Compound & Space group & System & Method & Remark & Result \\
\hline
HF/In$_2$O$_3$(111) (bixbyite phase, coverage 5.1 nm⁻², clean starting surface) & - & 1.78 nm² slab cell & r²SCAN+rVV10 & a rebuilt layer, which a real surface needn't reach & mean QTAIM (Bader) atomic charge in the starting surface, surface In subsequently bonded to 1 added F 1.90 e; q_In from Bader analysis, averaged over surface In with 1 bonded added F, after modification 2.00 e; average initial length of the In–O back bonds left unbroken by the modification, for surface In atoms that bond to 1 added F 2.155 angstrom; mean bond distance from surface In carrying 1 added F to its back-bonded O neighbors, intact bonds, after modification 2.185 angstrom \\
isolated Cu⁰–Cd⁰ atom pair & - & pair energy minus the sum of the isolated-atom energies, lowest state found & scalar-relativistic CCSD(T) & not checked against measurements & two-body interaction energy at 0.8 Å separation 385.8 eV; two-body interaction energy at 0.9 Å separation 243.4 eV; two-body interaction energy at 1 Å separation 156.0 eV; two-body interaction energy at 1.1 Å separation 100.6 eV; two-body interaction energy at 1.2 Å separation 64.20 eV; two-body interaction energy at 1.3 Å separation 40.60 eV \\
V$_2$N & P-31m & interstitial H diffusion & PBEsol on rescaled r²SCAN geometries & not checked against measurements; reaching this path from the most stable site may cost more & migration energy E$_m$ within the (001) plane excluding ZPE 0.73 eV; ZPE-corrected (001) in-plane migration barrier (ZPE from r2SCAN) 0.78 eV \\
Si & Fd-3m & ordered alloy with B on 1 of 16 Si sites, cell formula Si$_{15}$B, SG F-43m, charge 0 & r2SCAN & - & average cell edge a reduced to the host unit cell 5.340 angstrom; misfit volume per B solute atom with respect to the pure host -17.4 Å^3 \\
isolated B⁰–Al⁰ atom pair & - & pair energy minus the sum of the isolated-atom energies, lowest state found & scalar-relativistic Hartree-Fock & not checked against measurements & two-body interaction energy at 0.3 Å separation 751.0 eV; two-body interaction energy at 0.35 Å separation 535.9 eV; two-body interaction energy at 0.4 Å separation 387.4 eV; two-body interaction energy at 0.45 Å separation 284.1 eV; two-body interaction energy at 0.5 Å separation 211.6 eV; two-body interaction energy at 0.6 Å separation 123.6 eV \\
alpha-quartz SiO$_2$ & P3$_2$21 & substitutional C on the O site, total magnetic moment 1 μB for q = -1 and 0 μB for q = -2 & DD-r²SCAN & one vibration describes it poorly; such barriers missed their lab check, and real ones can be far lower & classical electron capture barrier at charge -1 from the configuration coordinate diagram 0.17 eV; non-radiative electron-capture barrier by Marcus theory, starting from charge state -1 0.05 eV \\
NH$_3$-promoted aqueous-phase hydrolysis of the Sn-O linkage in the Sn(OH)$_3$-OSn(OH)$_3$ cluster representing SnO$_2$ & - & with 3 extra water molecules treated explicitly, 1 mol L⁻¹ etchant, via hydrolysis & B3LYP-D4/C-PCM & this method missed its lab check; the metal has fewer neighbors than in many solids, so may react far more easily than its film; the metal may hold too few waters; ωB97M-V's barriers on metals are below measured ones; forms with a further bridge, which can be much lower, were left out & rise in G at 25 °C evaluated between the same two points as the ωB97M-V barrier 41.2 kJ mol⁻¹ \\
interstitial H at the coincidence interface of B20 CoSi(001) with O-terminated α-quartz SiO2(0001) & - & energetically preferred interstitial site, solute coverage of one atom per 1.54 nm², surface unit cells matched 8:7, relative rotation 0°, 2.9% and 1.8% strain on SiO$_2$ & r2SCAN & not checked against measurements; an idealized interface, with no sites tried inside the SiO2; the partner has distorted; the host has moments that may be an artifact; the interface was relaxed in a higher electronic state & ΔE$_{seg}$ (bulk interstitial reference in CoSi, negative = segregation favored) -1.26 eV \\
initially unpassivated ruthenium (0001) surface with fluorine adsorbed to an areal density of 15.9 atoms/nm² & - & reaction 1/2 F2(g) → F(surface), 0.76 nm² slab cell & rev-vdW-DF2//r²SCAN+rVV10 & r2SCAN+rVV10 missed its lab check & average ΔE of reaction over the coverage range from zero to the present coverage -2.66 eV; average ΔE of reaction over the coverage range from 11.9 per nm² to the present coverage -1.90 eV \\
AlRh & Pm-3m & free-standing 0.63 nm thick (110) film, thickness: 3 atomic layers, top-side adsorbate: ordered Cl at 8 atoms/nm², temperature: 300 K, transport direction: [1-10] & r2SCAN & not checked against measurements; the adsorbed atoms are so close that they probably repel and overlap & ballistic conductance per unit width at E − E$_F$ = -0.2 eV 2.66 G₀/nm; ballistic conductance per unit width at E − E$_F$ = -0.1 eV 3.19 G₀/nm; ballistic conductance per unit width at E − E$_F$ = +0.1 eV 3.28 G₀/nm; ballistic conductance per unit width at E − E$_F$ = +0.2 eV 2.93 G₀/nm \\
dimer-reconstructed Ge(100)-(2×1) surface with each dimer atom capped by one Cl & - & etch step (*Ge)2GeCl2 → the surface without it + GeCl2(g) (GeCl2 leaving; once the site has reacted with 1 Cl2), 1.28 nm² slab cell & RPBE//r²SCAN+rVV10 & r2SCAN+rVV10 missed its lab check on barriers; a lower path may exist; includes the strain of a crowded layer & E$_a$ -0.02 eV; reverse barrier from the adsorbed products 0.44 eV; overall energy barrier, desorption included (largest energy rise from any state to any later state) 0.00 eV \\
h-BN & P6$_3$/mmc & substitutional vanadium on the B site & r²SCAN+rVV10 & - & N$_{unpaired}$ (q = +2) 0.0; N$_{unpaired}$ (q = +1) 1; N$_{unpaired}$ (q = 0) 2; N$_{unpaired}$ (q = -1) 3; μ_V in the PAW sphere at defect charge state q = +1 0.97 μB; μ_V in the PAW sphere at defect charge state q = 0 1.70 μB \\
HCl-mediated In–O bond scission in [In(OH)$_3$–OSi(OH)$_3$]⁻ (In silicate cluster model) in water & - & extra explicit H2O: 3, etchant: 1 mol/L, preassociated, pathway: metal binds incoming ligand first & r²SCAN-D4/SMD//B3LYP-D4 & this method missed its lab check; the metal has fewer neighbors than in many solids, so may react far more easily than its film; the metal may hold too few waters; ωB97M-V's barriers on metals are below measured ones; forms with a further bridge, which can be much lower, were left out & effective activation Gibbs energy at 25 °C (maximum rise above the lowest preceding minimum, reactants included) 22.4 kJ mol⁻¹; base-10 logarithm of the per-bond Eyring rate in s⁻¹ at 25 °C and a pre-associated etchant concentration of 1 mol L⁻¹ 8.9 \\
free-standing θ-Al$_2$O$_3$(001) slab (C2/m) with 8 cation layers & - & hkl relative to a 11.8 Å × 2.9 Å × 5.6 Å cell, unpassivated & r²SCAN+rVV10 & this method missed its lab check & surface relaxation of the metal-layer spacing d_1,2 compared with the bulk crystal (first layer outermost, mean of both surfaces) 1.0 %; surface relaxation of the metal-layer spacing d_2,3 compared with the bulk crystal (first layer outermost, mean of both surfaces) 1.9 %; surface relaxation of the metal-layer spacing d_3,4 compared with the bulk crystal (first layer outermost, mean of both surfaces) -0.1 %; surface relaxation of the metal-layer spacing d_4,5 compared with the bulk crystal (first layer outermost, mean of both surfaces) 0.0 % \\
underdense amorphous InGaZnO$_4$ of density 5.53 g/cm³ & - & O atom (bonded to 1 In and 2 Ga at 1.88 to 2.12 Å), quenched sample no. 6, free of defects & HSE06 on r²SCAN geometries & such values missed their lab check; a learned potential made the glass & electric quadrupole coupling constant C_Q of the O-17 nucleus 5.59 MHz \\
the reaction CH2CHCH2* → CH2CCH2* + H* on Si-terminated IrSi(011) (axes b < a < c) & - & - & harmonic transition-state theory on RPBE//rev-vdW-DF2 & - & log10(k$_f$/s⁻¹) at 200 °C -0.1; log10(k$_f$/s⁻¹) at 300 °C 2.2; log10(k$_f$/s⁻¹) at 400 °C 3.9; log10(k$_{rev}$/s⁻¹) at 300 °C, per site at unit coverages 8.0 \\
ZnCl(a) → Zn(a) + Cl(a) dissociation step on the Cu(111) facet & - & - & harmonic transition-state theory on rev-vdW-DF2 & this method missed its lab check on barriers & log10(k$_f$/s⁻¹) at 200 °C 9.8; log10(k$_f$/s⁻¹) at 300 °C 10.2; log10(k$_f$/s⁻¹) at 400 °C 10.5; log10(k$_{rev}$/s⁻¹) at 300 °C, per site at unit coverages 11.9 \\
gas-phase reaction CoCp2 → Co + [CH]1[CH][CH][CH]([CH]2[CH][CH][CH][CH]2)[CH]1 & - & - & transition-state theory on PBE0-D3(BJ) with Lindemann falloff & the same calculation in ωB97M-V missed its lab check on main-group rates; the saddle lies below the separated products; a ground state's spin is unsure; a bond opens before this saddle, over an unknown barrier; the products need a change of spin & lg(k$_{upper}$ / s⁻¹) at 300 °C, 100 Pa of N$_2$ -18.4 \\
N on S's site beside N on S's site in the same plane in free-standing monolayer 2H-MoS2 & - & - & HSE06 & not checked against measurements & binding energy for neutral pair from neutral constituents (positive = bound) 0.15 eV \\
Ir & Fm-3m & Cu-C pair (Cu on Ir's site and interstitial C), supercell of 108 sites, pair distance 2.04 Å, 4 shared host neighbours, C with 5 neighbouring Ir & r2SCAN & - & relaxation volume difference ΔΩ$_{rel}$ (pair minus sum of isolated defects) -0.5 Å^3; maximum host-atom displacement 0.10 angstrom; Cu Bader charge 0.46 e; d$_{min}$(Cu-Ir) 2.65 angstrom; off-centre shift of copper relative to its lattice site 0.12 angstrom; C Bader charge -0.64 e \\
gaseous Mo(NtBu)(OH)2⁺ & - & doublet, cation of: (tert-butylimido)dihydroxomolybdenum & ωB97X-D3(BJ) & - & Mo–N interatomic distance 1.667 angstrom; Mo–O distance (center to ligand) 1.824 angstrom; N–Mo–O angle 111 degrees; θ(O–Mo–O) 124 degrees \\
Si2ON2 & Cmc21 & As on N's site & DD-RSH-CAM & a charge may not be stable; the carriers may be the host's own; a further charge may be stable & highest stable charge state 4 e \\
the reaction C2H5* → CH3CH* + H* on Al/Co-terminated CoAl(110) & - & - & RPBE//rev-vdW-DF2 & - & activation energy from the adsorbed reactant 0.30 eV \\
bare Mo(110) & - & ordered monolayer of the alkyne C8H6 (R-C≡CH → RCC* + ½ H2, R = phenyl), 4.09 molecules per nm², 2 per cell & r²SCAN+rVV10 on rev-vdW-DF2 geometries & not checked against measurements & average reaction energy per adsorbate (uncoated surface and gas as reference, negative = favourable) -4.00 eV; work function Φ of the uncoated substrate 4.77 eV \\